Computed values

compound	symmetry	system	method	result
AlGa3N3As	P3m1	-	r2SCAN+SOC	density of states within about 0.2 eV of the Fermi level 0.105 states/eV per atom
Sn2GaAg	P4/mmm	-	HSEsol	density of states within about 0.2 eV of the Fermi level 0.293 states/eV per atom
WCsBr6	R-3m	under biaxial strain of +1.5% in the (0001) plane	mBEEF	density of states within about 0.2 eV of the Fermi level 1.490 states/eV per atom; energy relative to the unstrained cell 0.762 meV/atom; mean in-plane stress, positive in tension 0.292 GPa
Al2In2PSb3	P3m1	-	DFT (LDA)	density of states within about 0.2 eV of the Fermi level 0.065 states/eV per atom